Task: estimate the HSE06 on r2SCAN geometries result for an In atom (bonded to 6 O; 3.87 Å from the defect) at an O vacancy with one H 6.8 Å away (charge +1; as H on metal; the missing O was bonded to 2 In, 1 Ga and 1 Zn; the metals nearest to the vacant site are Zn at 1.9 Å, In at 1.9 Å, Ga at 2.3 Å, In at 2.5 Å and In at 3.4 Å) in amorphous In-Ga-Zn oxide (In:Ga:Zn = 3:2:1) (remark: such values missed their lab check, which had only other elements; a learned potential made the glass; includes a lasting rearrangement of the glass).
Answer: ¹¹⁵In C_Q -242 MHz